amorphous In-Ga-Zn oxide (In:Ga:Zn = 1:4:1), Ga atom (bonded to 5 O at 1.85 to 2.06 Å), defect-free, quenched sample 8
functional: HSE06 on r2SCAN geometries
remark: such values missed their lab check; a learned potential made the glass
nuclear quadrupole coupling constant C_Q of ⁷¹Ga: -21.2 MHz

amorphous In-Ga mixed oxide with a molar In-to-Ga ratio of 1:5, Ga atom (bonded to 4 O; 3.77 Å from the defect) at interstitial H (charge +1; as a hydroxyl; nearest metals Ga at 2.3 Å, Ga at 2.5 Å, In at 2.5 Å, Ga at 2.6 Å and Ga at 3.0 Å)
functional: HSE06 on r2SCAN geometries
remark: such values missed their lab check; a learned potential made the glass
nuclear quadrupole coupling constant C_Q of ⁷¹Ga: -18.9 MHz

amorphous Ga-Zn mixed oxide with a molar Ga-to-Zn ratio of 1:1, Ga atom (bonded to 4 O at 1.80 to 1.90 Å) (the lower in coupling of 2 such), defect-free, quenched sample 4
functional: r2SCAN
remark: such values missed their lab check; a learned potential made the glass
nuclear quadrupole coupling constant C_Q of ⁷¹Ga: -12.2 MHz
EFG asymmetry parameter η: 0.85